Crystal  Symmetry  System  Theory  Remark  Substitution energy [eV]
tetragonal In2Ga2BAs5  I-4m2  C atom occupying a B lattice site, 1/5 substitution  GGA-PBEsol  doubtful  2.6
CaSnO3  R-3  Lu substituting for Ca, 1 in 8  r2SCAN+rVV10  -  0.2
cubic strontium titanate  Pm-3m  Bi atom occupying a Sr lattice site, 1/8 substitution  PET-OMat-S (machine-learned potential)  -  5.2
tetragonal V2PdCu  P4/mmm  Zn atom occupying a Cu lattice site, 1/8 substitution  r2SCAN meta-GGA  -  -0.3
β-arsenic telluride  R-3m  Br atom occupying an As lattice site, 1/14 substitution  mBEEF  doubtful: it includes the strain energy of another functional's geometry  1.0
orthorhombic Pt7Ag5  Pmm2  Zn atom occupying a Pt lattice site (site 1 of 5), 1/21 substitution  r2SCAN meta-GGA  -  -0.8
CuAu-ordered copper indium sulfide  P-4m2  Li atom occupying a Cu lattice site, 1/8 substitution  PET-OMat-S (machine-learned potential)  -  -1.8
BaCu2O2  I41/amd  Re substituting for Cu, 1 in 12  vdW-DF2  doubtful: it includes the strain energy of another functional's geometry  2.9
triclinic Sn2Ge2Si3  P1  P atom occupying a Si lattice site (site 5 of 6), 1/12 substitution  rev-vdW-DF2  doubtful: it includes the strain energy of another functional's geometry  0.1
4H-tin disulfide  -  Lu atom occupying a Sn lattice site, 1/8 substitution  SCAN+rVV10  doubtful: it includes the strain energy of another functional's geometry  -2.7
hexagonal Zr9Mo4O3  P63/mmc  Ta atom occupying a Zr lattice site (14-fold site), 1/18 substitution  BEEF-vdW  -  0.7
anatase titanium dioxide  -  Pd atom occupying a Ti lattice site, 1/10 substitution  optB86b-vdW  doubtful: it includes the strain energy of another functional's geometry  9.1
tetragonal MgPt5P  P4/mmm  Cl atom occupying a P lattice site, 1/4 substitution  GGA-PBEsol  -  4.6
rhombohedral RbInBiH  R3m  Ge atom occupying a Bi lattice site, 1/8 substitution  DFT-LDA  doubtful: it includes the strain energy of another functional's geometry  0.8
orthorhombic Mn2SnS4  Cmmm  P atom occupying a S lattice site (5-fold site), 1/16 substitution  r2SCAN meta-GGA  -  2.3
orthorhombic Y2Pt  Pnma  Zn atom occupying a Pt lattice site, 1/8 substitution  r2SCAN+SOC  doubtful: it includes the strain energy of another functional's geometry  2.3
tetragonal In3Ga2N5  I-4m2  P atom occupying a N lattice site (next to 4 Ga), 1/25 substitution  MACE-MPA-0 (machine-learned potential)  -  1.1
orthorhombic NaLi2AsO4  Pmn21  N atom occupying an O lattice site (site 2 of 3), 1/16 substitution  r2SCAN+D3(BJ)  doubtful: it includes the strain energy of another functional's geometry  5.1
triclinic Ta4Pt5Ge5  P1  Si atom occupying a Ge lattice site (9-fold site), 1/10 substitution  r2SCAN meta-GGA  -  -0.2
Cd2Sn2PSb3  C2  In substituting for Sn, 1 in 8  HSE06 hybrid DFT  doubtful: it includes the strain energy of another functional's geometry  0.2
BaAu3Si  P21/m  Sn substituting for Si, 1 in 6  MS-PBEl  doubtful: it includes the strain energy of another functional's geometry  0.0
chalcopyrite silver aluminum telluride  -  Hg atom occupying an Al lattice site, 1/8 substitution  GGA-PBEsol  -  1.2
tetragonal barium peroxide  -  Be atom occupying an O lattice site, 1/32 substitution  SCAN+rVV10  doubtful: it includes the strain energy of another functional's geometry  3.1
monoclinic tungsten trioxide  P21/c  Cd atom occupying a W lattice site (site 2 of 2), 1/8 substitution  r2SCAN meta-GGA  doubtful  12.2
La2Ir4AsP3  P-4m2  Ge substituting for As, 1 in 4  AM05  doubtful: it includes the strain energy of another functional's geometry  0.0
α′-gallium(III) sulfide  Cc  Te atom occupying a Ga lattice site (site 1 of 2), 1/24 substitution  BEEF-vdW  doubtful: it includes the strain energy of another functional's geometry  3.3
Sc5Ge3  P63/mcm  Ta substituting for Ge, 1 in 12  r2SCAN meta-GGA  -  4.2
tetragonal WFe2Al  P4/mmm  Sn atom occupying an Al lattice site, 1/8 substitution  GGA-PBEsol  -  1.7
niobium  -  Zn on a lattice site, 1/32 substitution  r2SCAN+SOC  -  0.0
tetragonal Cu2ZnGeTe4  I-42m  Ta atom occupying a Cu lattice site, 1/8 substitution  GGA-PBEsol  -  2.1
orthorhombic InGa3P2As2  Pmm2  Sn atom occupying an In lattice site (next to 2 As and 2 P), 1/4 substitution  r2SCAN meta-GGA  doubtful  1.5
trigonal Cd2ZnSSe2  P3m1  Al atom occupying a Zn lattice site, 1/4 substitution  HSE06 hybrid DFT  doubtful: it includes the strain energy of another functional's geometry  0.9